When a Cl atom (in Cl3Ti; bonded to Ti; Cl-Ti 2.17 Å) of reacted TiCl4 (split into Cl3Ti (on Al and O) and Cl (on Al)) on Al2O3 (amorphous, bare surface) (coverage 0.90 per nm²) is calculated with PBEsol ΔSCF on r²SCAN+rVV10 geometries (remark: not checked against measurements; one small patch, and a learned potential made the glass; other products may be lower), the Cl 2p3/2 core-level shift (CLS) from the line of Cl bound to Ti in gas-phase TiCl4 is -0.78 eV.
We ran rev-vdW-DF2 on AlCl/Cu(111) (0.9 nm² cell) (remark: not checked against measurements; lies above a mixture of thinner and denser layers in rev-vdW-DF2) and found that its mean adsorption energy (per adsorbate, negative for favorable adsorption) at a surface density of 3.3 nm⁻² is -2.23 eV, its mean adsorption energy (per adsorbate, negative for favorable adsorption) at a surface density of 4.4 nm⁻² is -2.22 eV and its mean adsorption energy (per adsorbate, negative for favorable adsorption) at a surface density of 7.8 nm⁻² is -2.28 eV.
We ran GGA-PBEsol on the band of the Si-H stretch of SiH bonded to three Si (one mode per cell) at the reacting site after the step PH3(g) → PH2* + H* (at two neighbouring top atoms (bare Si and bare Si)) on otherwise H-covered Si(111) (1.2 nm² cell) (remark: the product may have lower forms) and found that its average length of the stretching bonds is 1.508 Å.
When nitrogen vacancy near the Si3N4/Si(001) interface (2.1 Å into the amorphous Si3N4 from interface 1, at a site bonded to 3 Si) is calculated with TASK (remark: one site in one model; the same calculation in HSE06 missed its lab check), the effective U for charge state 0 is 0.77 eV.